We ran r²SCAN on a neutral silicon vacancy (V(Si)) (5-fold site) in GaIr4La2Si3 (P-4m2) (30-atom host supercell) and found that its mean outward shift of the defect site's first shell of neighbours is 0.105 Å and its largest shift of a host atom is 0.521 Å.
When a neutral fluorine vacancy (V(F)) (site 3 of 3) in AgF6Sn (P-1) (32-atom host supercell) is calculated with r²SCAN, the density of states within about 0.4 eV of the Fermi level is 0.420 states/eV per atom.
We ran HSE on cobalt at the nickel position (Co(Ni)) (site 3 of 3) in La2Ni3P4 (P-4m2) (1 of 12 replaced) (remark: doubtful: it includes the strain energy of another functional's geometry) and found that its substitution energy is 1.21 eV.
In experiments on Ge0.6Si0.4 (alloy, amorphous), the optical gap is 1.41 eV (film, hydrogenated alloy). We ran DD-RSH-CAM+SOC on ordered Ge0.6Si0.4 (I-4m2) and found that its theoretical widest gap near the Fermi level is 0.808 eV and its theoretical gap between filled and empty levels is 0.808 eV.
We ran DFT-LDA on LaTiAlGe2 (I-4m2) and found that its density of states within about 0.4 eV of the Fermi level is 0.799 states/eV per atom.
We ran HSEsol on a slab model of the (110) surface of BiIrTh (about 7 Å thick, with yttrium in place of the outermost thorium) (remark: doubtful: this k-mesh is coarse for a metal) and found that its work function is 3.79 eV.
When HgTb (Pm-3m) is calculated with PBEsol+SOC, the density of states within about 0.2 eV of the Fermi level is 4.715 states/eV per atom, the largest spin moment on one atom is 5.578 μB and the largest orbital moment on one atom, in size is 1.918 μB.
We ran PET-OMat-S (machine-learned potential) on gallium at the cadmium position (Ga(Cd)) in ordered Cd0.25Hg0.75S0.25Te0.75 (R3m) (1 of 4 replaced) and found that its substitution energy is 0.18 eV.
When a NbRh2Zn(100) slab (I4/mmm) (t_film = 8.1 Å) is calculated with HISS, the density of states within about 0.2 eV of the Fermi level is 0.470 states/eV per atom.
We ran r2SCAN+D3(BJ) on rhodium at the tantalum position (Rh(Ta)) in O5Ta2 (Cmmm) (1 of 12 replaced) and found that its net spin moment of the cell is 2 μB and its largest spin moment on one atom is 0.716 μB.
When an ordered Cd0.6Hg0.4Se0.2Te0.8(100) slab (Imm2) (t_film = 4.6 Å) is calculated with GGA-PBEsol, the surface energy is 0.20 J/m2.
When an ordered SrMg0.5Zn0.5Bi2(100) slab (I-4m2) (t_film = 6.8 Å) is calculated with HSE (remark: doubtful: it includes the strain energy of another functional's geometry), the surface energy is 0.63 J/m2.
We ran r²SCAN on CdPbAsP (Cc) and found that its lattice constant a is 8.650 Å, its lattice constant b is 8.654 Å, its lattice constant c is 7.448 Å, its density is 6.202 g/cm³, its mean distance to the nearest neighbour is 2.608 Å and its β of the conventional cell is 125.2 °.
We ran r²SCAN on an Ag5BiPd6(010) slab (Cmmm) (t_film = 18.7 Å) and found that its theoretical band gap is 0.00 eV.
We ran rVV10 on Br6Ge2Pb (C2/m) and found that its bulk modulus is 20 GPa.
When AlCuPt2 (I4/mmm) is calculated with GGA-PBEsol, the bulk modulus is 221 GPa.